Calculated properties

## Cd6S2SeTe3 (P3m1), +2% uniaxial strain along [0001], other dimensions held
HSE06 results
calculated min. direct gap: 0.869 eV
energy difference ΔE with respect to the unstrained lattice: 2.532 meV atom⁻¹
uniaxial stress (tension positive): 1.549 GPa

## HgI (I4/mmm)
GW (G0W0 from r2SCAN) results
calculated min. direct gap: 3.203 eV

## C14H22Cl2Cu2N4O2 (P-1), at 2 GPa
HSE06+D3(BJ) results
calculated min. direct gap: 1.462 eV

## SrZnGe2O6 (R-3)
r2SCAN results
calculated min. direct gap: 3.720 eV